DFT results

## tetragonal CuAl7 [P4/mmm, no. 123]
DFT-LDA results
mean atomic volume: 15.0 Å³/atom

## tetragonal Zn4SnS5 [I4/mmm, no. 139]
r²SCAN results
mean atomic volume: 17.9 Å³/atom

## orthorhombic ordered Hg0.4Zn0.6S0.4Te0.6 [Imm2, no. 44], [100] axis strained uniaxially by +2%
PET-MAD-S 1.6 (machine-learned potential) results
mean atomic volume: 27.5 Å³/atom

## V3Mo2Rh [P4/mmm]
rev-vdW-DF2 results
mean atomic volume: 14.1 Å³/atom

## rhombohedral barium hexafluorotitanate (BaTiF6) [R-3m, no. 166]
r2SCAN+D3(BJ) results
mean atomic volume: 14.1 Å³/atom

## orthorhombic V5Ni [Cmmm, no. 65], under an applied pressure of 6 GPa
PET-OMat-S (machine-learned potential) results
mean atomic volume: 12.6 Å³/atom

## orthorhombic ordered Ti0.75Zr0.25Ru [Pmmm, no. 47]
r2SCAN+SOC results
mean atomic volume: 15.2 Å³/atom

## Fr2AgAsCl6 [Fm-3m], -2.4% biaxial strain in the (001) plane
GGA-PBEsol results
mean atomic volume: 27.1 Å³/atom